First-principles data

Compound & Symmetry & Theory & Energy per atom referenced to the Pbca structure [meV per atom] \\
\hline
rutile HfO2 & P42/mnm & DFT-PBEsol & 47.47 \\